Mg substituting for Ni in ilmenite NiTiO3 (space group R-3) (1 in 8) was studied in r²SCAN+rVV10 (remark: not the ground state), where its net spin moment of the cell equals 14 μB and its largest spin moment on one atom equals 1.660 μB.